- LiSc₄Al₃ [P4/mmm], Nᵢ: DFT-r2SCAN change in total magnetization of the cell upon insertion of one N atom 0.00 μB
- Sc2ZrCo [Pnma], interstitial N: DFT-r2SCAN change in total magnetization of the cell upon insertion of one N atom 0.00 μB
- Ca3Ga [Cmcm], interstitial N: DFT-r2SCAN change in total magnetization of the cell upon insertion of one N atom 0.44 μB